diopside (calcium magnesium disilicate), T = 300 K by r²SCAN -> lattice component of thermal conductivity (κ$_{l}$) 7.7 W m-1 K-1, monoisotopic lattice thermal conductivity 7.8 W m-1 K-1, lattice thermal conductivity at a grain size of 100 nm 5.6 W m-1 K-1, lattice thermal diffusivity (D$_{lat}$) 3.1 mm²/s, constant-volume heat capacity 2.50 MJ/(m³ K), anharmonic phonon linewidth as a percentage of phonon frequency (weighted by heat capacity) 1.2 [lab value: thermal conductivity 4.27 W/(m K) (diopside, 293 K)]
SSe$_{2}$Sr$_{3}$ in #164, T = 300 K by r2SCAN+rVV10 -> lattice thermal conductivity along the a axis 8.7 W m-1 K-1, lattice thermal conductivity along the b axis 8.7 W m-1 K-1, lattice thermal conductivity along [001] 8.5 W m-1 K-1